First-principles data

Q: What does r²SCAN and r²SCAN+rVV10 give for wurtzite MgSe (remark: signs depend on the cell's orientation)?
A: The linear electrooptic coefficient r33 (electronic only) is -0.29 pm/V, the linear electrooptic coefficient r13 (electronic only) is 0.35 pm/V and the linear electrooptic coefficient r51 (electronic only) is 0.34 pm/V.

Q: What does r²SCAN and r²SCAN+rVV10 give for GeAsP (C2) (remark: signs depend on the cell's orientation)?
A: The linear electrooptic coefficient r32 (electronic only) is -1.33 pm/V, the linear electrooptic coefficient r43 (electronic only) is -1.37 pm/V, the linear electrooptic coefficient r61 (electronic only) is 1.06 pm/V, the linear electrooptic coefficient r52 (electronic only) is -1.02 pm/V, the linear electrooptic coefficient r12 (electronic only) is 1.19 pm/V and the linear electrooptic coefficient r63 (electronic only) is -1.06 pm/V.

Task: estimate the r²SCAN and r²SCAN+rVV10 result for Ag2Y2Te3Se (Cm) (remark: signs depend on the cell's orientation).
Answer: linear electrooptic coefficient r33 (electronic only) -1.78 pm/V, linear electrooptic coefficient r11 (electronic only) 1.78 pm/V, linear electrooptic coefficient r51 (electronic only) -0.43 pm/V, linear electrooptic coefficient r53 (electronic only) -0.56 pm/V, linear electrooptic coefficient r31 (electronic only) -0.60 pm/V and linear electrooptic coefficient r23 (electronic only) -0.28 pm/V

Q: What does r²SCAN give for ordered In0.25Al0.75P (P-43m) (remark: signs depend on the cell's orientation)?
A: The linear electrooptic coefficient r41 (electronic only) is -1.60 pm/V.

Q: What does r²SCAN give for Al2InN3 (Cc) (remark: signs depend on the cell's orientation)?
A: The linear electrooptic coefficient r33 (electronic only) is -0.24 pm/V, the linear electrooptic coefficient r11 (electronic only) is -0.16 pm/V, the linear electrooptic coefficient r62 (electronic only) is 0.20 pm/V, the linear electrooptic coefficient r21 (electronic only) is 0.19 pm/V, the linear electrooptic coefficient r23 (electronic only) is -0.21 pm/V and the linear electrooptic coefficient r13 (electronic only) is -0.22 pm/V.

Q: What does r²SCAN give for ZnCaOSe (P63mc) (remark: signs depend on the cell's orientation)?
A: The linear electrooptic coefficient r33 (electronic only) is 1.38 pm/V, the linear electrooptic coefficient r51 (electronic only) is 0.39 pm/V and the linear electrooptic coefficient r13 (electronic only) is 0.32 pm/V.

Q: What does r²SCAN give for MgBiO3 (R3) (remark: signs depend on the cell's orientation)?
A: The linear electrooptic coefficient r33 (electronic only) is -1.85 pm/V, the linear electrooptic coefficient r51 (electronic only) is 1.13 pm/V, the linear electrooptic coefficient r41 (electronic only) is 0.00 pm/V, the linear electrooptic coefficient r11 (electronic only) is -1.48 pm/V, the linear electrooptic coefficient r13 (electronic only) is 1.01 pm/V and the linear electrooptic coefficient r22 (electronic only) is -0.18 pm/V.

Task: estimate the r²SCAN result for Y3Ba2Si2O8F5 (Pba2) (remark: signs depend on the cell's orientation).
Answer: linear electrooptic coefficient r42 (electronic only) 0.26 pm/V, linear electrooptic coefficient r23 (electronic only) 0.25 pm/V, linear electrooptic coefficient r33 (electronic only) -0.44 pm/V, linear electrooptic coefficient r51 (electronic only) -0.07 pm/V and linear electrooptic coefficient r13 (electronic only) -0.07 pm/V

Task: estimate the r²SCAN and r²SCAN+rVV10 result for AuInTe2 (I-42m) (remark: signs depend on the cell's orientation).
Answer: linear electrooptic coefficient r41 (electronic only) 3.60 pm/V and linear electrooptic coefficient r63 (electronic only) 3.14 pm/V

Q: What does r²SCAN give for Mg3CaSi4O12 (C2) (remark: signs depend on the cell's orientation)?
A: The linear electrooptic coefficient r22 (electronic only) is 0.07 pm/V, the linear electrooptic coefficient r12 (electronic only) is 0.12 pm/V, the linear electrooptic coefficient r61 (electronic only) is 0.12 pm/V, the linear electrooptic coefficient r32 (electronic only) is -0.10 pm/V, the linear electrooptic coefficient r43 (electronic only) is -0.10 pm/V and the linear electrooptic coefficient r63 (electronic only) is -0.10 pm/V.

Task: estimate the r²SCAN result for Mg2SnSiN4 (I-42m) (remark: signs depend on the cell's orientation).
Answer: linear electrooptic coefficient r41 (electronic only) -0.09 pm/V and linear electrooptic coefficient r63 (electronic only) -0.08 pm/V

Q: What does r²SCAN give for lithium gallosilicate bromide sodalite (Ga3Li4Si3O12Br) (remark: signs depend on the cell's orientation)?
A: The linear electrooptic coefficient r41 (electronic only) is -0.44 pm/V.

Task: estimate the r²SCAN and r²SCAN+rVV10 result for ZnSr2SbAs (Cmc21) (remark: signs depend on the cell's orientation).
Answer: linear electrooptic coefficient r51 (electronic only) -1.22 pm/V, linear electrooptic coefficient r23 (electronic only) 0.09 pm/V, linear electrooptic coefficient r13 (electronic only) -1.03 pm/V, linear electrooptic coefficient r33 (electronic only) 0.19 pm/V and linear electrooptic coefficient r42 (electronic only) 0.09 pm/V

Task: estimate the r²SCAN result for Na2Al2Si3O10·2H2O (Fdd2) (remark: signs depend on the cell's orientation).
Answer: linear electrooptic coefficient r13 (electronic only) 0.14 pm/V, linear electrooptic coefficient r23 (electronic only) -0.11 pm/V, linear electrooptic coefficient r51 (electronic only) 0.14 pm/V, linear electrooptic coefficient r42 (electronic only) -0.11 pm/V and linear electrooptic coefficient r33 (electronic only) -0.04 pm/V

Task: estimate the r²SCAN and r²SCAN+rVV10 result for GeO (Pca21) (remark: signs depend on the cell's orientation).
Answer: linear electrooptic coefficient r23 (electronic only) -0.27 pm/V, linear electrooptic coefficient r33 (electronic only) -1.08 pm/V, linear electrooptic coefficient r42 (electronic only) -0.26 pm/V, linear electrooptic coefficient r13 (electronic only) 0.12 pm/V and linear electrooptic coefficient r51 (electronic only) 0.11 pm/V

Q: What does r²SCAN give for half-Heusler SnPdZr (remark: signs depend on the cell's orientation)?
A: The linear electrooptic coefficient r41 (electronic only) is 1.79 pm/V.

Q: What does r²SCAN give for CuAu-ordered Ga2AsP (P-4m2) (remark: signs depend on the cell's orientation)?
A: The linear electrooptic coefficient r51 (electronic only) is -2.43 pm/V and the linear electrooptic coefficient r13 (electronic only) is -2.44 pm/V.

Q: What does r²SCAN and r²SCAN+rVV10 give for Sr4BiAsO (I4mm) (remark: signs depend on the cell's orientation)?
A: The linear electrooptic coefficient r13 (electronic only) is 0.52 pm/V, the linear electrooptic coefficient r51 (electronic only) is 0.56 pm/V and the linear electrooptic coefficient r33 (electronic only) is -0.85 pm/V.

Task: estimate the r²SCAN and r²SCAN+rVV10 result for ordered In0.2Al0.8Sb (Imm2) (remark: signs depend on the cell's orientation).
Answer: linear electrooptic coefficient r42 (electronic only) -3.06 pm/V, linear electrooptic coefficient r23 (electronic only) -3.05 pm/V, linear electrooptic coefficient r51 (electronic only) 2.89 pm/V, linear electrooptic coefficient r13 (electronic only) 2.90 pm/V and linear electrooptic coefficient r33 (electronic only) -0.07 pm/V

Q: What does r²SCAN give for AlInCu2Se2S2 (C2) (remark: signs depend on the cell's orientation)?
A: The linear electrooptic coefficient r32 (electronic only) is -1.06 pm/V, the linear electrooptic coefficient r43 (electronic only) is -1.08 pm/V, the linear electrooptic coefficient r41 (electronic only) is -1.48 pm/V, the linear electrooptic coefficient r63 (electronic only) is -1.47 pm/V, the linear electrooptic coefficient r52 (electronic only) is -1.46 pm/V and the linear electrooptic coefficient r61 (electronic only) is -0.24 pm/V.

Task: estimate the r²SCAN and r²SCAN+rVV10 result for LaKSiSe4 (P21) (remark: signs depend on the cell's orientation).
Answer: linear electrooptic coefficient r32 (electronic only) 0.49 pm/V, linear electrooptic coefficient r12 (electronic only) 0.42 pm/V, linear electrooptic coefficient r22 (electronic only) -0.76 pm/V, linear electrooptic coefficient r52 (electronic only) -0.03 pm/V, linear electrooptic coefficient r61 (electronic only) 0.44 pm/V and linear electrooptic coefficient r43 (electronic only) 0.39 pm/V

Task: estimate the r²SCAN and r²SCAN+rVV10 result for P2TeSe6 (R3) (remark: signs depend on the cell's orientation).
Answer: linear electrooptic coefficient r33 (electronic only) -5.28 pm/V, linear electrooptic coefficient r22 (electronic only) 2.01 pm/V, linear electrooptic coefficient r41 (electronic only) 0.00 pm/V, linear electrooptic coefficient r51 (electronic only) -0.55 pm/V, linear electrooptic coefficient r13 (electronic only) -0.32 pm/V and linear electrooptic coefficient r11 (electronic only) -0.09 pm/V

Q: What does r²SCAN give for SrSi7N10 (Pc) (remark: signs depend on the cell's orientation)?
A: The linear electrooptic coefficient r33 (electronic only) is -0.01 pm/V, the linear electrooptic coefficient r13 (electronic only) is 0.22 pm/V, the linear electrooptic coefficient r31 (electronic only) is 0.16 pm/V, the linear electrooptic coefficient r11 (electronic only) is 0.07 pm/V, the linear electrooptic coefficient r23 (electronic only) is -0.05 pm/V and the linear electrooptic coefficient r21 (electronic only) is -0.17 pm/V.

Task: estimate the r²SCAN result for ordered Mg0.5Cd0.5S (P-4m2) (remark: signs depend on the cell's orientation).
Answer: linear electrooptic coefficient r51 (electronic only) -1.38 pm/V and linear electrooptic coefficient r13 (electronic only) -1.36 pm/V